Calculated properties

compound	symmetry	case	observed	theory	remark	result
BaAg2As2	I4/mmm	-	-	r2SCAN	-	highest Γ-point phonon frequency without LO–TO splitting 181 cm⁻¹; minimum optical vibrational frequency -36 cm⁻¹
orthorhombic Br9PTe	Ima2, orthorhombic	-	-	r²SCAN+D4	-	average volume per atom 34 Å^3/atom
Na2MgIn3	P4/mmm	-	-	PBE	-	average volume per atom 26 Å^3/atom
monoclinic As2I2Sb2Se5	C2, monoclinic	gap: HSE06, wavelength: 589, thickness: 500	-	r²SCAN+rVV10 with independent particles and HSE06's gap, where absorption reaches 1 per μm	by direct transitions alone, 0.22 eV above the indirect gap	threshold energy hν for an absorption coefficient of 1 per micron 1.87 eV
HfBeB	P-6m2	-	-	PBEsol with the coupling to phonons	-	γ 3.11 mJ/(mol K²)
monoclinic sodium zirconate (Na2ZrO3)	C2/c, monoclinic	-	-	r²SCAN+rVV10, averaged at 300 K	-	mean hole effective mass mh* 4.38 m_0
trigonal C3Mg2O3Ti4	P-3m1, trigonal	-	-	r2SCAN	-	r2SCAN resistivity of a square wire of width 8 nm at 300 K 31.1 μΩ·cm
tetragonal Cd2Mg6Sr	P4/mmm, tetragonal	(112) face	-	r2SCAN	-	surface formation energy 0.7 J/m^2
tetragonal potassium iodate (KIO3)	P-42_1c, tetragonal	-	KIO3 (P1): optical gap = 4.02 eV (single crystal, 298 K, optical absorption edge)	r2SCAN	-	computed band gap 3.3 eV
tetragonal zirconium germanate (ZrGeO4)	I4_1/a, tetragonal	-	-	r2SCAN	-	energy released on reaction with ice 0.00 eV per molecule
CaCu2	Imma	-	-	r²SCAN, from the Fermi surface	-	average plasma frequency ωp 5.08 eV
tetragonal GeN2Y2	P4/nmm, tetragonal	-	-	r²SCAN+rVV10	-	computed band gap 0.0 eV
SrMg4Sn3	P4/mmm	element: Sr	-	a learned potential, harmonic, on a structure that the potential relaxed and DFT didn't	-	MLIP-predicted lowest ω_opt(Γ) (< 0 if imaginary) 38 cm⁻¹; MLIP highest zone-center phonon frequency without the non-analytical correction 268 cm⁻¹; minimum phonon frequency over cell-doubling q-points with a machine-learned interatomic potential (negative values denote imaginary frequencies) 26 cm⁻¹; wavenumber of the largest imaginary mode from a machine-learned force field (written as negative, 0 if absent) 0 cm⁻¹; upper limit of the phonon spectrum predicted by an ML potential 273 cm⁻¹; average phonon frequency from a machine-learning interatomic potential 149 cm⁻¹
cubic PaPtSn	F-43m, cubic	-	-	PBEsol	-	average volume per atom 24 Å^3/atom
tetragonal AgCdPd2	I4/mmm, tetragonal	-	-	r2SCAN	-	r2SCAN logarithmically averaged phonon energy ħω_log 11.5 meV; product λ⟨ω²⟩ of EPC constant and mean square phonon frequency 19 meV²
cubic antiperovskite BrK3O	-	-	-	r²SCAN, of the electrons alone, at long wavelengths	-	linear birefringence 0.000; refractive index 1.647